Computed values

Crystal, Case, Theory, Remark, Harmonic freq. (intensity-weighted avg.) [cm-1]
α-cristobalite SiO2(101) with 4.9 single silanols per nm², "band of the Si-O stretch of OH bonded to Si (mixed with the motion of the slab's own bonds; bend of OH bonded to Si; the higher in wavenumber of 2 such; 5 modes per cell) at the reacting site before the step Sn-O-H* + HfCl4 → Sn-O-HfCl3* + HCl (earlier: SnCl4 binds at O-H and loses Cl as HCl, then H2O replaces the grafted group's Cl with OH, releasing HCl (three times)), 1.6 nm² cell", GGA-PBEsol, such values missed their lab check in r2SCAN+rVV10, 958